Task: estimate the HSE06 on r2SCAN geometries result for an In atom (neighbours O at 2.01, 2.08, 2.09 and 2.11 Å; nearest metal Zn at 3.02 Å; 3.68 Å from the defect) at interstitial H (charge 0; as H on metal; nearest metals Zn at 1.8 Å, Ga at 3.1 Å, Zn at 3.2 Å, In at 3.2 Å and In at 3.3 Å) in low-density a-InGaZnO4 model with ρ = 5.24 g·cm⁻³ (remark: a learned potential made the glass; this form is never the stable one in HSE06).
Answer: s-orbital spin population in the atom's PAW sphere 0.000 electrons, p component of the local spin magnetization in the PAW sphere 0.000 electrons and d contribution to the atomic spin moment inside the PAW sphere 0.000 electrons

Task: estimate the HSE06 on r2SCAN geometries result for an H atom (neighbours Ga at 1.54 Å (which has 3 O), Ga at 1.93 Å (4 O); nearest O at 2.38 and 2.50 Å) at an O vacancy holding one H (charge 0; as H on metal; the missing O was bonded to 3 Ga; nearest metals Ga at 1.4 Å, Ga at 1.8 Å, Ga at 2.6 Å, Ga at 3.4 Å and Ga at 3.5 Å) in non-crystalline Ga2O3 (remark: a learned potential made the glass; this form is never the stable one in HSE06).
Answer: s-orbital spin population in the atom's PAW sphere 0.001 electrons

Task: estimate the LAK on r2SCAN geometries result for a Ga atom (neighbours O at 1.86, 1.88 and 1.94 Å; nearest metal Zn at 3.17 Å; 1.72 Å from the defect) with the most spin in its sphere at an O vacancy (charge +1; the missing O was bonded to 2 Ga and 2 Zn; nearest metals Ga at 1.7 Å, Zn at 2.4 Å, Zn at 2.7 Å, Ga at 2.9 Å and Zn at 3.3 Å) in amorphous GaZnO_x (Ga/Zn = 1/2) (remark: a learned potential made the glass; it may ionize in a larger cell; this form is never the stable one in HSE06).
Answer: s-orbital spin population in the atom's PAW sphere 0.190 electrons, p component of the local spin magnetization in the PAW sphere 0.118 electrons and d contribution to the atomic spin moment inside the PAW sphere -0.005 electrons